- trigonal Mo$_{2}$VCsO$_{8}$ (P$\bar{3}$, #147): rMS-RPBEl maximum local spin moment 1.699 μ_B
- rhombohedral Ni$_{3}$PtO$_{6}$ (R3, #146): r2SCAN+rVV10 maximum local spin moment 1.603 μ_B
- VAl4O7 (Cmcm): r2SCAN+D3(BJ)-ATM maximum local spin moment 2.417 μ_B
- elpasolite TbNaCs$_{2}$Cl$_{6}$: r²SCAN maximum local spin moment 5.807 μ_B
- rhombohedral MnPbZnMgO$_{6}$ (R3, #146): PBEsol+SOC maximum local spin moment 2.668 μ_B, largest orbital moment magnitude on any atom 0.027 μ_B
- Bi4CN35 (P1): r2SCAN+D3(BJ) maximum local spin moment 0.244 μ_B
- tetragonal In$_{4}$RhSc$_{5}$ (P4/mmm, #123): LDA maximum local spin moment 0.000 μ_B
- rhombohedral Cu$_{4}$Ni$_{3}$Co(11$\bar{2}$0) slab (R3m, #160), 3.7 Å thick film: PBEsol maximum local spin moment 1.906 μ_B